DFT results

r²SCAN's harmonic phonons predicts that MgAs2 in #98 has a zero-point renormalization of the band gap at fixed lattice parameters (r2SCAN phonons) of -56 meV and a fixed-cell band-gap renormalisation at 300 K using r2SCAN phonons of -134 meV. HSE predicts that BiAlTeO6 in #149 has a net magnetization of 0.0 μ_B/atom. r²SCAN gives Ag8RhV7F48 in #148 a modulus of elasticity in shear of 8 GPa and a Young's modulus of 21 GPa. r²SCAN predicts that Ho2Nb3Si4 in #14 has a modulus of elasticity in shear of 103 GPa and a Young's modulus of 251 GPa. B3LYP gives Ca3MnZr4(AsO4)8 in #121 (remark: the magnetic order is undecided) a max. atomic moment of 4.32 μB and a μ0M of 0.10 T. r²SCAN gives MoCrAl2B2 in #38 an E_f of -0.4 eV/atom. r²SCAN+rVV10 predicts that TiPdSb in #216 (nonmagnetic calculation) has a cell volume per atom of 20 A^3/atom. r²SCAN gives a neutral vacancy on the Mn sublattice (V_Mn) in Mn11Pd21 in #123 (μ_Mn at the Mn-rich limit) an energy of formation of 2.2 eV. HSE06+D3 gives In(TeO3)F in P21/c a calculated electronic band gap of 4.4 eV. r²SCAN gives a (2-10)-oriented surface of Cu13Ge2 in #2 an electron work function of 4.8 eV. optB86b-vdW predicts that LiZr3Te6 in #162 has an E_f of -0.9 eV/atom. r²SCAN+rVV10 gives V2Pd5Pt5 in #12 a net magnetization of 0.0 μ_B/atom. r²SCAN gives FeRh6B3 in Cm a bulk modulus K of 245 GPa. r²SCAN predicts that MgTi35 in #187 (nonmagnetic calculation) has a calculated electronic band gap of 0.0 eV. HSEsol predicts that Hg3Cd8SnS12 in #1 has a net magnetization of 0.0 μ_B/atom. r²SCAN gives LiBi3S5 in #12 an E_f of -0.6 eV/atom. r²SCAN predicts that TbPt2Al in #194 has a ρ of 12.81 g cm⁻³, a formation energy ΔEcp relative to the most competing phases of 16 meV/atom and a density of states at the Fermi level of 0.46 per eV per atom. r²SCAN predicts that 6H-perovskite Ba3ZnIr2O9 has a net magnetization of 0.0 μ_B/atom. r²SCAN predicts that Ag24TeS7F8 in #146 has a cell volume per atom of 18 A^3/atom. r²SCAN gives TaMn3 in #225 an E_f of 0.1 eV/atom. HSE predicts that Ba6ZnHf(BO3)6 in #148 has a calculated Eg (direct) of 6.30 eV. r²SCAN, against HSE06's band edges gives a native Mg interstitial (Mg_i) in gamma-magnesium orthogermanate an energy separation between the deepest defect level and the nearest band edge of 2.17 eV. RPBE gives a (010)-oriented surface of Pt3Sn2Sb4 in #61 (slab: large) an adsorption energy of atomic oxygen at the GGA-RPBE level of 0.86 eV. HSE predicts that Mg2Al2Po5 in #5 has a calculated Eg (direct) of 1.54 eV and a calculated band-gap energy (incl. SOC) of 0.78 eV. RPBE predicts that a (116)-oriented surface of Ca2VPt7P3 in #119 has an adsorption energy of atomic hydrogen at the GGA-RPBE level of -0.32 eV, an adsorption energy of atomic sulfur at the GGA-RPBE level of -1.514 eV and a RPBE adsorption energy difference E_ads(H) − E_ads(S) of 1.19 eV. Measurements on Bi2Se3 (R-3m) find a band gap of 0.3 eV (298 K). HSE gives rhombohedral dibismuth triselenide a calculated electronic band gap of 0.7 eV. r²SCAN gives Ba2MnO3 in #15 a net magnetization of 0.0 μ_B/atom. the study of adsorption in HSE06 (starting from r²SCAN's structures) gives a (111)-oriented surface of NiIrSi in #216 an Ead of H using HSE06 of -0.56 eV, an energy of adsorption of CO from the Heyd–Scuseria–Ernzerhof (HSE06) functional of -1.775 eV and an atomic hydrogen adsorption energy minus CO adsorption energy with the HSE06 hybrid functional of 1.22 eV. r²SCAN predicts that Y6Al3O in #36 has a ρ of 4.09 g cm⁻³, a formation energy ΔEcp relative to the most competing phases of 87 meV/atom, a cohesive energy of 4.69 eV/atom and a density of states at the Fermi level of 0.68 per eV per atom. r²SCAN gives the (010) surface of monoclinic CoGe in C2/m (no spin) a surface energy per unit area of 1.8 J/m2. r²SCAN gives Ni2PdSe2 in #139 a modulus of elasticity in shear of 41 GPa and a Young's modulus of 110 GPa. r²SCAN predicts that B20 RuGe has a bulk modulus K of 187 GPa.